crystal, space group, theory, result, lab value
CuPtSbSe3, "P21, #4", r2SCAN, density ρ 8.28 g/cm^3; energy above the lowest-energy combination of other phases 78 meV atom⁻¹; cohesive energy (E_coh) 3.56 eV atom⁻¹; N(EF) 0.20 per eV per atom, -
Mg4Mn5(AsO4)6, P21/c, r2SCAN, density ρ 4.10 g/cm^3; energy above the lowest-energy combination of other phases 34 meV atom⁻¹; cohesive energy (E_coh) 4.71 eV atom⁻¹, -
SrTa2O3(BO3)2, "R32, #155", r2SCAN, density ρ 6.10 g/cm^3; energy above the lowest-energy combination of other phases 30 meV atom⁻¹; cohesive energy (E_coh) 7.00 eV atom⁻¹, -
beta-Na2ThF6, -, r2SCAN, density ρ 5.54 g/cm^3; energy above the lowest-energy combination of other phases -34 meV atom⁻¹; cohesive energy (E_coh) 5.32 eV atom⁻¹, -
NaLiBa2H6, "P-6m2, #187", r2SCAN, density ρ 3.70 g/cm^3; energy above the lowest-energy combination of other phases 27 meV atom⁻¹; cohesive energy (E_coh) 2.61 eV atom⁻¹, -
LiBeSb, "P63mc, #186", r2SCAN, density ρ 4.50 g/cm^3; energy above the lowest-energy combination of other phases 15 meV atom⁻¹; cohesive energy (E_coh) 2.97 eV atom⁻¹, -
BaMnTc2O6, "P42mc, #105", r2SCAN+U, density ρ 6.66 g/cm^3, -
Sr2CuO4, "I4/mmm, #139", r2SCAN, density ρ 5.53 g/cm^3; energy above the lowest-energy combination of other phases 33 meV atom⁻¹; cohesive energy (E_coh) 4.69 eV atom⁻¹; N(EF) 0.20 per eV per atom, -
KSiB5, "P4mm, #99", r2SCAN+rVV10, density ρ 2.31 g/cm^3; cohesive energy (E_coh) 5.43 eV atom⁻¹, -
Fe4Ni5As5, I-4, r2SCAN, density ρ 7.04 g/cm^3; energy above the lowest-energy combination of other phases 59 meV atom⁻¹; cohesive energy (E_coh) 4.18 eV atom⁻¹; N(EF) 0.28 per eV per atom, -
AcAuTe, "Pnma, #62", r2SCAN, density ρ 9.56 g/cm^3; energy above the lowest-energy combination of other phases 59 meV atom⁻¹; cohesive energy (E_coh) 4.43 eV atom⁻¹, -
Sn2OF5, "C2/m, #12", r2SCAN+rVV10, density ρ 5.16 g/cm^3; energy above the lowest-energy combination of other phases -18 meV atom⁻¹; cohesive energy (E_coh) 4.31 eV atom⁻¹, -
Fe2MoO4, Imm2, r2SCAN, density ρ 5.86 g/cm^3; energy above the lowest-energy combination of other phases 81 meV atom⁻¹; cohesive energy (E_coh) 5.40 eV atom⁻¹, -
CuIn5Te8, "C2, #5", r2SCAN+rVV10, density ρ 5.79 g/cm^3; energy above the lowest-energy combination of other phases -13 meV atom⁻¹; cohesive energy (E_coh) 3.07 eV atom⁻¹, -
RbMn4AsS3, Amm2, r2SCAN+rVV10, density ρ 3.46 g/cm^3; energy above the lowest-energy combination of other phases 48 meV atom⁻¹; cohesive energy (E_coh) 3.97 eV atom⁻¹, -
K2Co2O5, "Cmce, #64", r2SCAN+U, density ρ 2.73 g/cm^3; energy above the lowest-energy combination of other phases 142 meV atom⁻¹, -
Ta2WBC, "Cmcm, #63", r2SCAN, density ρ 15.24 g/cm^3; energy above the lowest-energy combination of other phases 85 meV atom⁻¹; cohesive energy (E_coh) 8.09 eV atom⁻¹; N(EF) 0.34 per eV per atom, -
NaPd3GeP, "Imm2, #44", r2SCAN, density ρ 7.29 g/cm^3; cohesive energy (E_coh) 3.98 eV atom⁻¹; N(EF) 0.30 per eV per atom, -
NiNbTe2, Pmna, r2SCAN, density ρ 7.09 g/cm^3; energy above the lowest-energy combination of other phases -32 meV atom⁻¹; cohesive energy (E_coh) 4.40 eV atom⁻¹; N(EF) 0.52 per eV per atom, -
UMoC2, Pnma, r2SCAN, density ρ 11.72 g/cm^3; energy above the lowest-energy combination of other phases -113 meV atom⁻¹; cohesive energy (E_coh) 6.96 eV atom⁻¹; N(EF) 0.61 per eV per atom, -
PbGeTeS, P21/m, PBE, density ρ 6.57 g/cm^3; energy above the lowest-energy combination of other phases 39 meV atom⁻¹; cohesive energy (E_coh) 3.34 eV atom⁻¹, -
orthorhombic terbium orthochromite, -, r2SCAN+U, density ρ 7.81 g/cm^3; energy above the lowest-energy combination of other phases -79 meV atom⁻¹, -
Ba2CuO2Cl, "R-3m, #166", r2SCAN+rVV10, density ρ 4.56 g/cm^3; energy above the lowest-energy combination of other phases -11 meV atom⁻¹; cohesive energy (E_coh) 4.98 eV atom⁻¹, -
CuGaSnS4, "Imma, #74", r2SCAN, density ρ 4.67 g/cm^3; energy above the lowest-energy combination of other phases 48 meV atom⁻¹; cohesive energy (E_coh) 3.69 eV atom⁻¹, -
TaBe4C3, "P3m1, #156", r2SCAN, density ρ 6.64 g/cm^3; energy above the lowest-energy combination of other phases 61 meV atom⁻¹; cohesive energy (E_coh) 6.08 eV atom⁻¹; N(EF) 0.11 per eV per atom, -
LuNiSi, "Pnma, #62", PBE, density ρ 8.93 g/cm^3; energy above the lowest-energy combination of other phases -34 meV atom⁻¹; cohesive energy (E_coh) 5.33 eV atom⁻¹; N(EF) 0.51 per eV per atom, -
PbPSe3, "P21/c, #14", r2SCAN, density ρ 5.88 g/cm^3; energy above the lowest-energy combination of other phases -105 meV atom⁻¹; cohesive energy (E_coh) 3.17 eV atom⁻¹, "density 6.13 g/cm³ (monoclinic, X-ray)"
Ti2Ge3O10, "P1, #1", r2SCAN, density ρ 5.37 g/cm^3; cohesive energy (E_coh) 5.69 eV atom⁻¹, -
CuCo2ScO6, "R3, #146", r2SCAN+rVV10, density ρ 5.67 g/cm^3; energy above the lowest-energy combination of other phases 47 meV atom⁻¹; cohesive energy (E_coh) 5.34 eV atom⁻¹, -
D019 Ti3Sn, P63/mmc, PBE, density ρ 6.04 g/cm^3; energy above the lowest-energy combination of other phases -36 meV atom⁻¹; cohesive energy (E_coh) 5.05 eV atom⁻¹; N(EF) 1.16 per eV per atom, density 6 g/cm³
LiCuMnS2, P21/m, PBE, density ρ 3.83 g/cm^3; energy above the lowest-energy combination of other phases 25 meV atom⁻¹; cohesive energy (E_coh) 3.74 eV atom⁻¹, -
MnP-type PdSi, Pnma, PBE, density ρ 7.42 g/cm^3; energy above the lowest-energy combination of other phases -22 meV atom⁻¹; cohesive energy (E_coh) 4.67 eV atom⁻¹; N(EF) 0.27 per eV per atom, density 7.69 g/cm³